Compound, Space group, Method, Remark, Result
Ta₄NbVN₆, "P-6, No. 174", PET-OMAD-S (machine-learned potential), -, second-order elastic constant C44 192.8 GPa; highest phonon frequency at q = 0 for the cell used in the calculation 716.1 1/cm; Ta₂VN₃–Ta₂NbN₃ mixing energy (P-6 endmembers as reference) 2.105 meV atom⁻¹; ν_VRH 0.252; isotropic aggregate VP 6.538 km s⁻¹; polycrystalline transverse sound velocity 3.763 km s⁻¹
Ga5AsSb4, I-4, MACE-MPA-0 (machine-learned potential), -, second-order elastic constant C44 36.69 GPa
CoCu, "P-6m2, No. 187", MEAM (force field), -, second-order elastic constant C44 52.06 GPa
SnSi2Ge3, I-4m2, PET-OMAD-S (machine-learned potential), -, second-order elastic constant C44 37.00 GPa; ν_VRH 0.289; estimated Vickers hardness (empirical correlation) 4.742 GPa; isotropic aggregate VP 4.780 km s⁻¹; polycrystalline transverse sound velocity 2.602 km s⁻¹; θD from the mean sound velocity 302.0 K
MnFeGe₄, "I422, No. 97", MACE-MPA-0 (machine-learned potential), -, second-order elastic constant C44 30.59 GPa
ordered K₀.₅Na₀.₅I, "R-3m, No. 166", PET-OMat-S (machine-learned potential), -, second-order elastic constant C44 8.55 GPa; ν_VRH 0.279; isotropic aggregate VP 2.580 km s⁻¹; polycrystalline transverse sound velocity 1.428 km s⁻¹; θD from the mean sound velocity 138.2 K
ordered Sc₀.₅In₀.₅N, "R-3m, No. 166", PET-OMat-S (machine-learned potential), -, second-order elastic constant C44 90.97 GPa
InAlO3, R3c, MACE-MPA-0 (machine-learned potential), -, second-order elastic constant C44 84.39 GPa; highest phonon frequency at q = 0 for the cell used in the calculation 649.7 1/cm; ν_VRH 0.269; isotropic aggregate VP 6.954 km s⁻¹; polycrystalline transverse sound velocity 3.909 km s⁻¹; θD from the mean sound velocity 590.3 K
BaNi₂Bi₂O₈, "R-3, No. 148", MACE-MPA-0 (machine-learned potential), doubtful: it relaxed to a cell whose proportions differ from the given one's by over 8%, second-order elastic constant C44 26.95 GPa; ν_VRH 0.290; isotropic aggregate VP 3.730 km s⁻¹; polycrystalline transverse sound velocity 2.028 km s⁻¹; θD from the mean sound velocity 267.1 K
LiMgZnMn₃O₈, "R3m, No. 160", MACE-MPA-0 (machine-learned potential), -, second-order elastic constant C44 46.37 GPa; highest phonon frequency at q = 0 for the cell used in the calculation 590.5 1/cm; ν_VRH 0.356; isotropic aggregate VP 6.855 km s⁻¹; polycrystalline transverse sound velocity 3.239 km s⁻¹; θD from the mean sound velocity 493.9 K
ordered W₀.₅Mo₀.₅GeSi, "P4mm, No. 99", PET-OMAD-S (machine-learned potential), -, second-order elastic constant C44 146.8 GPa; ν_VRH 0.195; isotropic aggregate VP 6.415 km s⁻¹; polycrystalline transverse sound velocity 3.947 km s⁻¹; θD from the mean sound velocity 536.9 K
SnSi3C2Ge2, P3m1, PET-OMat-S (machine-learned potential), -, second-order elastic constant C44 20.39 GPa
ordered NiGe₀.₅Si₀.₅, "Pmm2, No. 25", MACE-MPA-0 (machine-learned potential), -, second-order elastic constant C44 74.99 GPa; ν_VRH 0.344; isotropic aggregate VP 5.603 km s⁻¹; polycrystalline transverse sound velocity 2.735 km s⁻¹; θD from the mean sound velocity 395.5 K
Zn₂CdMn₃Te₆, "P312, No. 149", SevenNet-l3i5 (machine-learned potential), not the ground state, second-order elastic constant C44 7.53 GPa; highest phonon frequency at q = 0 for the cell used in the calculation 161.2 1/cm
SrCoO2, P3121, PET-OMat-S (machine-learned potential), -, second-order elastic constant C44 26.68 GPa; highest phonon frequency at q = 0 for the cell used in the calculation 565.9 1/cm; ν_VRH 0.370; isotropic aggregate VP 5.114 km s⁻¹; polycrystalline transverse sound velocity 2.323 km s⁻¹; θD from the mean sound velocity 311.1 K
Zn₂PBr, "R3m, No. 160", LDA, doubtful, second-order elastic constant C44 8.85 GPa; ν_VRH 0.348
MnFePtNi, P4mm, MACE-MPA-0 (machine-learned potential), -, second-order elastic constant C44 115.5 GPa; ν_VRH 0.303; isotropic aggregate VP 5.018 km s⁻¹; polycrystalline transverse sound velocity 2.667 km s⁻¹; θD from the mean sound velocity 374.2 K
Ge3SnSi2N8, R-3m, PET-OMAD-S (machine-learned potential), -, second-order elastic constant C44 161.9 GPa; highest phonon frequency at q = 0 for the cell used in the calculation 835.8 1/cm; Ge₃Si₃N₈–Ge₃Sn₃N₈ mixing energy (R-3m endmembers as reference) 84.51 meV atom⁻¹; ν_VRH 0.207; estimated Vickers hardness (empirical correlation) 26.39 GPa; isotropic aggregate VP 8.847 km s⁻¹
Y₂CoAgBi₂, "R3m, No. 160", PBEsol, -, second-order elastic constant C44 46.77 GPa
Cd₂PI, "P3m1, No. 156", PBEsol, -, second-order elastic constant C44 2.13 GPa
InGa2B2P5, I-4m2, MACE-MPA-0 (machine-learned potential), -, second-order elastic constant C44 42.65 GPa; ν_VRH 0.314; estimated Vickers hardness (empirical correlation) 5.576 GPa; isotropic aggregate VP 5.791 km s⁻¹; polycrystalline transverse sound velocity 3.016 km s⁻¹; θD from the mean sound velocity 386.1 K
Pb₄SnSe₅, "I4/mmm, No. 139", PBEsol, -, second-order elastic constant C44 17.20 GPa; ν_VRH 0.263; isotropic aggregate VP 3.432 km s⁻¹; polycrystalline transverse sound velocity 1.946 km s⁻¹; θD from the mean sound velocity 212.3 K
ordered In₀.₈Al₀.₂As₀.₈Sb₀.₂, "I-4, No. 82", PET-OMAD-S (machine-learned potential), -, second-order elastic constant C44 33.51 GPa; highest phonon frequency at q = 0 for the cell used in the calculation 318.7 1/cm
MnFe2Co, P4mm, MEAM (force field), -, second-order elastic constant C44 112.4 GPa; ν_VRH 0.338; isotropic aggregate VP 5.724 km s⁻¹; polycrystalline transverse sound velocity 2.830 km s⁻¹; θD from the mean sound velocity 417.3 K